Calculated properties

DFT-PBEsol gives Ni5Co2Sn (I4/mmm) (at 2.5 GPa) a magnetic moment of 0.63 μB per atom.
SOGGA gives Fe5Co2Ni (Cmm2, no. 35) (uniaxially strained by +2% along [100], zero transverse strain) a magnetic moment of 2.04 μB per atom.
DFT-PBEsol gives FeIr6Al (P4/mmm, no. 123) (two-up, one-down spin sequence) a magnetic moment of 0.10 μB per atom.
DFT-r2SCAN gives MoMnAs (P4/nmm) (+1.5% uniaxial strain along [100]) a magnetic moment of 0.00 μB per atom.
optB88-vdW predicts that InFeRh4Al2 (P4/mmm, no. 123) (remark: not the ground state) has a magnetic moment of 0.49 μB per atom.
N12 gives Nd2CuO4 (I4/mmm, no. 139) a magnetic moment of 0.82 μB per atom.
In experiments on MnAlGe (P4/nmm), the saturation moment per atom is 0.567 μB (Cu2Sb type). DFT-PBEsol gives Cu2Sb-type MnAlGe a magnetic moment of 0.59 μB per atom.
When unstrained CoFe (Pm-3m) is measured, the saturation moment per atom is 2.4 μB (nearly complete atomic order). mTASK gives B2 CoFe (Pm-3m) (+1.6% uniaxial strain along [001], other dimensions held) a magnetic moment of 2.47 μB per atom.